{"formula": "HfTiN₂O", "sg": "No. 107", "xc": "PBEsol+U", "remark": "doubtful", "CBM effective mass [m0]": 0.36}